NH4FeBr3 (P1) by HSE → calculated Eg (direct) 3.83 eV
Fr2NaVCl6 (Fm-3m) by HSE → calculated Eg (direct) 3.09 eV, calculated electronic band gap Eg with SOC included 2.99 eV
TcIrLi4O6 (C2) by HSE → calculated Eg (direct) 1.93 eV
MoW3Se4S4 (P-6m2) by HSE → calculated Eg (direct) 1.27 eV, calculated electronic band gap Eg with SOC included 0.97 eV, calculated lowest direct energy gap with spin–orbit effects 0.97 eV
TaCoSr3O7 (Aea2) by HSE → calculated Eg (direct) 2.94 eV, calculated electronic band gap Eg with SOC included 2.43 eV
AsSBr (P2_1/c) by r²SCAN+rVV10 → calculated Eg (direct) 2.29 eV
V2CoO6 (P2_1/c) by HSE → calculated Eg (direct) 2.62 eV
Cu2Mn3SnP6O24 (P1) by HSE → calculated Eg (direct) 2.22 eV, calculated electronic band gap Eg with SOC included 1.77 eV
AgVO2(SeO3) (Pbcm) by r²SCAN → calculated Eg (direct) 0.75 eV
Cs2Se5 (P2_12_12_1) by HSE → calculated Eg (direct) 1.72 eV, calculated electronic band gap Eg with SOC included 1.68 eV
NaInCr2O8·2H2O (C2/m) by HSE → calculated Eg (direct) 4.09 eV, calculated electronic band gap Eg with SOC included 4.09 eV
ReRb2I2Br4 (I4/m) by HSE → calculated Eg (direct) 2.72 eV
Cs2KCmF6 (P-1) by HSE → calculated Eg (direct) 6.03 eV, calculated electronic band gap Eg with SOC included 5.31 eV
Tl3Na2KF6 (C2/m) by HSE → calculated Eg (direct) 3.87 eV, calculated electronic band gap Eg with SOC included 3.52 eV, calculated lowest direct energy gap with spin–orbit effects 3.71 eV
Mg2CoCl6 (P-31m) by HSE → calculated Eg (direct) 4.54 eV
Na3Ba2PaSe6 (C2/m) by r²SCAN+rVV10 → calculated Eg (direct) 1.79 eV, calculated electronic band gap Eg with SOC included 1.67 eV
MoLaO4F (P2_1/c) by HSE → calculated Eg (direct) 5.55 eV, calculated electronic band gap Eg with SOC included 5.46 eV
C15H12Ag2N4O6S (P-1) by HSE → calculated Eg (direct) 3.51 eV, calculated electronic band gap Eg with SOC included 3.46 eV
KHgI3·H2O (Pna21) by HSE → calculated Eg (direct) 2.63 eV, calculated electronic band gap Eg with SOC included 2.34 eV, calculated lowest direct energy gap with spin–orbit effects 2.34 eV
CuP2O6 (C2/c) by r²SCAN → calculated Eg (direct) 1.09 eV
ErNaK2Cl6 (P2_1/c) by r²SCAN+rVV10 (remark: 4f levels left out) → calculated Eg (direct) 6.18 eV
BiTlCs2 (P2_1/m) by r²SCAN+rVV10 → calculated Eg (direct) 0.55 eV, calculated electronic band gap Eg with SOC included 0.27 eV
SrLiB3S6 (Cc) by HSE → calculated Eg (direct) 4.01 eV, calculated electronic band gap Eg with SOC included 3.92 eV
Eu2Cs3I2Br5 (I4/mmm) by HSE → calculated Eg (direct) 3.17 eV, calculated electronic band gap Eg with SOC included 2.86 eV